First-principles data

Q: What does r2SCAN give for ZrTa5Pt2 (space group P-4m2, No. 115)?
A: The average volume per atom is 17.6 A^3/atom.